Within HSE06, monoclinic (P21/c) HfO2 with Si on 6.25% of the cation sites, with the dopants filling adjacent cation planes in turn, normal to the polar phase's b axis (stress-free, Hf30Si2O64 cell) (remark: not checked against measurements) is found to have a calculated energy band gap (counting any defect levels) of 5.8 eV.
Within DD-PBE0 on r2SCAN+rVV10 geometries, anatase TiO2 with 2 Y for Ti and 1 Mo for Ti in 8 formula units (lowest arrangement found, stress-free, space group P1) (remark: not checked against measurements; the anatase cell is partly reconstructed) is found to have a calculated energy band gap of 3.7 eV.
Within HSE06 on r2SCAN+rVV10 geometries, P42/nmc-phase Hf<sub>0.5</sub>Zr<sub>0.5</sub>O<sub>2</sub> whose cation sites are 3.12% Ba and whose O sites are 1.56% vacant, the vacancies compensating the dopant (clamped to the polar phase's (111) plane at +3% biaxial strain, in its own lowest orientation, one quasi-random Zr16Hf15BaO63 cell) (remark: not checked against measurements; the tetragonal cell is distorted, and is tetragonal only on average) is found to have a calculated energy band gap (counting any defect levels) of 5.4 eV.
Within HSE06 on r2SCAN+rVV10 geometries, rutile-structured TiO<sub>2</sub> with Ti-site co-substitution of 1 Ga and 1 Ta per 16-f.u. supercell (lowest arrangement found, stress-free, space group Fmmm) (remark: not checked against measurements) is found to have a calculated energy band gap of 3.4 eV.
P42/nmc ZrO<sub>2</sub> containing 3.12 cation% Al, 3.12 cation% Ga and compensating vacancies on 1.56% of O sites (stress-free, one quasi-random Zr30AlGaO63 cell) was studied in PBEsol (remark: not checked against measurements), where its calculated energy band gap (counting any defect levels) equals 4.0 eV.
antipolar orthorhombic (Pbca) HfO2 with Gd on 6.25% of the cation sites and Ta on 6.25% of the cation sites (stress-free, one quasi-random Hf28Gd2Ta2O64 cell) was studied in HSE06 on r2SCAN+rVV10 geometries (remark: not checked against measurements; 4f levels left out), where its calculated energy band gap (counting any defect levels) equals 5.4 eV.
Within HSE06, monoclinic (P21/c) HfO2 with Y on 6.25% of the cation sites, Ti on 3.12% of the cation sites and compensating vacancies on 1.56% of the O sites (stress-free, one quasi-random Hf29Y2TiO63 cell) (remark: not checked against measurements) is found to have a calculated energy band gap (counting any defect levels) of 4.4 eV.
Within HSE06 on r2SCAN+rVV10 geometries, rutile TiO2 ((001) film strained 25% of the way to the lattice of IrO2, space group P42/mnm) (remark: not checked against measurements) is found to have a calculated energy band gap of 3.4 eV.
polar orthorhombic ZrO<sub>2</sub> (space group 29) with cation-site Mg at 3.12% and compensating O vacancies on 1.56% of the O sublattice ((111) film at -2% biaxial strain, one quasi-random Zr31MgO63 cell) was studied in HSE06 on r2SCAN+rVV10 geometries (remark: not checked against measurements), where its calculated energy band gap (counting any defect levels) equals 5.2 eV.
Within HSE06, P42/nmc ZrO<sub>2</sub> containing 6.25 cation% Ga, 6.25 cation% Sc and compensating vacancies on 3.12% of O sites (stress-free, one quasi-random Zr28Ga2Sc2O62 cell) (remark: not checked against measurements) is found to have a calculated energy band gap (counting any defect levels) of 5.5 eV.
tetragonal (P42/nmc) Hf0.5Zr0.5O2 with Pb on 9.38% of the cation sites and compensating vacancies on 4.69% of the O sites (stress-free, one quasi-random Zr15Hf14Pb3O61 cell) was studied in r2SCAN+rVV10 (remark: not checked against measurements; the tetragonal cell is distorted, and is tetragonal only on average), where its calculated energy band gap (counting any defect levels) equals 3.5 eV.